At the RPBE//rev-vdW-DF2 level, the reaction Ir(C2H4)2(Cp)* → Ir(cyclo[CCHCHCHCH])(C2H4)2* + H* on Ir(100) (remark: this method puts whole depositions too far uphill; an adsorbate's ring lies on the surface, and has nearly left its metal) shows a reaction energy (each species adsorbed separately) of -2.55 eV.

At the optB88-vdW//rev-vdW-DF2 level, SiF$_3$CH$_3$* → SiF$_2$CH$_3$* + F* on Si-terminated HfSi(210) (b < c < a) (remark: not checked against measurements) shows a reaction energy (each species adsorbed separately) of -0.59 eV.

At the r²SCAN+rVV10//rev-vdW-DF2 level, Al(CH$_3$)$_3$* → Al(CH$_3$)$_2$* + CH$_3$* over Al$_3$Sc(111) terminated by Al and Sc, N(CH$_3$)$_2$ precoverage 4.3 nm⁻² (slab area 1.16 × 10⁻¹⁴ cm² per cell) (remark: this method puts whole depositions too far uphill; the surface itself rearranges) shows a reaction energy (each species adsorbed separately) of -0.13 eV.

At the r²SCAN+rVV10 level, the reaction N-SiH(NMe2)2* + N → N-Si(NMe2)2* + NH (hydrogen abstraction by a radical; following N-H* + SiH(NMe2)3 → N-SiH(NMe2)2* + HNMe2; the grafted Si is bonded to one NH of the surface) on β-Si$_3$N$_4$(0001) (NH$_2$: 6.0/nm², NH: 6.0/nm²) (simulation box cross-sectional area: 1.50 nm2) (remark: not checked against measurements) shows a reaction energy (from the separated reactants to the separated products) of 0.43 eV, a reaction energy (from the separated reactants to the separated products, at the best site found) of 0.37 eV, a reaction energy (from the separated reactants to the adsorbed products, before desorption) of 0.19 eV and a desorption energy of the gaseous product of 0.24 eV.

According to r²SCAN+rVV10//rev-vdW-DF2, Al(CH$_3$)ClF(ads) → Al(CH$_3$)Cl(ads) + F(ads) on Al-terminated D023-ZrAl$_3$(110) (remark: this method puts whole depositions too far uphill) has a reaction energy (each species adsorbed separately) of 0.30 eV.

At the r²SCAN+rVV10//rev-vdW-DF2 level, the dissociation of adsorbed H$_2$O into OH* and H* on Ru(0001) bearing 1.3 hexafluoroacetylacetonate per nm² (1.59 nm² cell, hfac: hexafluoroacetylacetonate) (remark: not checked against measurements) shows a reaction energy (each species adsorbed separately) of -0.13 eV.

At the r²SCAN+rVV10//rev-vdW-DF2 level, N$_2$H$_4$ decomposition (N$_2$H$_4$* → 2 NH$_2$*) on Rh(111) predosed with 1.9 EtCp per nm² (slab area 1.57 × 10⁻¹⁴ cm² per cell) (remark: not checked against measurements; the slab's lower magnetic state isn't used) shows a reaction energy (each species adsorbed separately) of -1.46 eV.

According to rev-vdW-DF2, the reaction Al(C2H5)2(acac)* → Al(C2H5)2* + acac* on Al-terminated Ni2Al3(10-11) (acac: acetylacetonate) (remark: this method puts whole depositions too far uphill) has a reaction energy (each species adsorbed separately) of 0.44 eV.